Simulation summary

Compound & Symmetry & System & Method & Remark & sum of Cu atomic spin populations [electrons] & sum of Si atomic spin populations [electrons] \\
\hline
diamond cubic Si & Fd-3m & point defect Cu_i, q = 0, S = 1/2, approximately Td symmetry & HSE & probably depends on the cell's size & 0.10 & 0.89 \\